Crystal  Space group  Case  Functional  Remark  Lowest stable charge [e]
ordered In0.25Al0.75P  P-43m, No. 215  chromium on the aluminum site, ordered alloy  DD-RSH-CAM  this method missed its lab check  -1